Calculated properties

crystal & space group & case & functional & remark & effective mass of electrons [m_0] & observed \\
\hline
α-CdSO4 & Pmn21 & - & DFT (PBE) & - & 0.43 & - \\
Sc2InAlN4 & P2/m & - & DFT (PBEsol) & - & 0.49 & - \\
GeSi$_2$O$_6$ & No. 5 & under uniaxial strain of +2.4% in the [001] direction, other dimensions fixed & DFT (PBEsol) & - & 0.53 & - \\
Sb2ScAlO6 & C2/m & - & DFT (PBEsol) & - & 0.23 & - \\
In2AlN3 & P3m1 & +2% biaxial strain in the (0001) plane, other dimensions held & PBEsol+D3 & - & 0.07 & - \\
InCdGaO$_4$ & No. 160 & at 7.5 GPa & PBE+D3(BJ) & - & 0.18 & - \\
monoclinic hafnium oxide & No. 14 & -1.5% (001) biaxial strain & DFT (PBEsol) & - & 1.21 & - \\
NbHfCaKO$_6$ & No. 216 & - & DFT (LDA) & - & 0.46 & - \\
CdBa$_4$O$_5$ & No. 139 & - & WC & - & 0.51 & - \\
Sr2CaZr2O7 & I4mm & - & PBE+U & - & 0.53 & - \\
NiNa$_2$F$_6$ & No. 225 & - & DFT (PBE) & - & 1.85 & - \\
Al2PAs & P3m1 & - & PBEsol+D3(BJ)-ATM & - & 0.35 & - \\
PZT 50/50 (Pb$_2$ZrTiO$_6$) & No. 87 & - & DFT (PBEsol) & doubtful & 0.79 & - \\
ScInAg$_2$O$_4$ & No. 164 & - & DFT (PBE) & - & 0.38 & - \\
zinc-blende HfC & F-43m & +3% uniaxial strain along [001] & DFT (PBE) & doubtful: the gap is so narrow that the bands may be inverted & 0.64 & - \\
PbBeF$_4$ & No. 62 & at 2 GPa & DFT (LDA) & - & 0.75 & - \\
RbBSe3 & P21/c & +1.6% biaxial strain in the (100) plane, other dimensions held & DFT (r2SCAN) & - & 1.02 & - \\
open-framework silicon (Si24) & No. 63 & at 6 GPa & DFT (PBE) & - & 0.29 & Si (phase not stated) at ambient pressure: electron mass 0.19 m_e (light electrons (smaller of two masses)) \\
sodium tetrafluoroaurate (NaAuF$_4$) & No. 140 & +1% (110) biaxial strain & DFT (PBE) & doubtful & 2.68 & - \\
ScLaMgO$_4$ & No. 107 & using the MgLaLuO$_4$ cell parameters & SCAN & - & 0.65 & - \\
Ga2PAs & P3m1 & - & PBE+D3(BJ) & - & 0.07 & - \\
InSc$_3$N$_4$ & No. 166 & - & DFT (PBE) & - & 0.43 & - \\
elpasolite cesium silver bismuth chloride & - & -1.2% (111) biaxial strain & DFT (PBE) & doubtful & 0.37 & - \\
TiZr$_3$Se$_8$ & No. 25 & - & DFT (LDA) & - & 5.07 & - \\